DFT results

DFT-r2SCAN predicts that orthorhombic HfSc₄Y (Amm2) has an Y magnetic moment of 0.26 μ_B and a Hf magnetic moment of 0.06 μ_B.
DFT-r2SCAN predicts that Y5Zn2In (I4/mcm) has an In magnetic moment of 0.04 μ_B.
r2SCAN+U predicts that rhombohedral PuGaNa₂Br₆ (R3) has a Pu magnetic moment of 4.81 μ_B.
r2SCAN+rVV10 gives Cs4La3CeTe8 (R-3m) a Ce magnetic moment of 1.04 μ_B.
r2SCAN+U gives Sr2NiReO6 (I4/m) a Ni magnetic moment of 1.73 μ_B and a Re magnetic moment of 0.47 μ_B.
r2SCAN+U gives GdMnO3 (Pnma) a Gd magnetic moment of 6.85 μ_B and a Mn magnetic moment of -3.35 μ_B.
DFT-r2SCAN predicts that monoclinic Sn₃TaTi₆ (P2₁/m) has a Ta magnetic moment of -0.07 μ_B.
DFT-r2SCAN gives hexagonal Ta₃TiSe₆ (P6₃22) a Ti magnetic moment of 0.90 μ_B.
DFT-r2SCAN gives rhombohedral AmSb₅O₁₂ (R3̄m) an Am magnetic moment of 5.71 μ_B.
DFT-r2SCAN predicts that Rb2Cu2CrS4 (P42/mcm) has a Cr magnetic moment of 1.90 μ_B.
DFT-r2SCAN predicts that hexagonal PdRh₅V₃ (P6₃/mcm) has a V magnetic moment of 0.67 μ_B and a Pd magnetic moment of 0.06 μ_B.
r2SCAN+U gives orthorhombic TiLaSrO₄ (Aem2) a Ti magnetic moment of 0.65 μ_B.
r2SCAN+rVV10 predicts that triclinic C₁₀H₁₈Cl₃EuN₂O₅ (P1̄) has a Eu magnetic moment of 6.00 μ_B.
r2SCAN+rVV10 predicts that rhombohedral scandium monochloride (R3̄m) has a Sc magnetic moment of 0.39 μ_B.
r2SCAN+rVV10 gives monoclinic PdFeSe₄ (C2/m) a Fe magnetic moment of 2.56 μ_B.
r2SCAN+U predicts that monoclinic Na₂NiAsO₇C (P2₁/m) has a Ni magnetic moment of 1.25 μ_B.
DFT-r2SCAN predicts that tetragonal IrNiHf₄ (I422) has a Hf magnetic moment of 0.04 μ_B, a Ni magnetic moment of 0.08 μ_B and an Ir magnetic moment of 0.04 μ_B.
r2SCAN+rVV10 gives orthorhombic GdRb₂Cl₅ (Pnma) a Gd magnetic moment of 6.96 μ_B.
DFT-r2SCAN predicts that tetragonal Bi₂LaLi₄ (P4₂/mnm) has a Li magnetic moment of 0.04 μ_B and a La magnetic moment of 0.19 μ_B.
DFT-r2SCAN predicts that tetragonal Zn₂ZrSc (P4/mmm) has a Sc magnetic moment of 0.05 μ_B and a Zr magnetic moment of 0.23 μ_B.
DFT-r2SCAN predicts that tetragonal RhNi₆Co (P4/mmm) has a Co magnetic moment of 2.04 μ_B and a Rh magnetic moment of 0.79 μ_B.
DFT-r2SCAN predicts that rhombohedral AgZr₂C (R3̄m) has a Zr magnetic moment of 0.08 μ_B and an Ag magnetic moment of 0.07 μ_B.
DFT-r2SCAN gives monoclinic WAmSrNaO₆ (Cm) an Am magnetic moment of 5.42 μ_B.
DFT-r2SCAN predicts that monoclinic NpIn₃F₇ (Cm) has a Np magnetic moment of 2.54 μ_B.
r2SCAN+U gives trigonal CrAg₂Rb₃F₉ (P3̄m1) an Ag magnetic moment of 0.30 μ_B and a Cr magnetic moment of 2.43 μ_B.
DFT-r2SCAN predicts that monoclinic Au₄MnHf (C2/m) has a Mn magnetic moment of 4.29 μ_B.
DFT-r2SCAN predicts that orthorhombic Cu₂CoSc₅ (Pbam) has a Co magnetic moment of -0.61 μ_B.
r2SCAN+U+rVV10 predicts that monoclinic TiCeNa₂Cl₈ (P2/m) has a Ce magnetic moment of 1.00 μ_B and a Ti magnetic moment of 0.82 μ_B.
r2SCAN+rVV10 gives trigonal Nb₂TaTe₄S₂ (P3m1) a Ta magnetic moment of 0.30 μ_B.
DFT-r2SCAN predicts that Sc5RuIn4 (P4/mmm) has a Ru magnetic moment of -0.07 μ_B.
DFT-r2SCAN predicts that hexagonal CoMg₁₄Ca (P6̄m2) has a Co magnetic moment of 1.93 μ_B.
r2SCAN+rVV10 gives orthorhombic americium triiodide (Cmcm) an Am magnetic moment of 6.15 μ_B.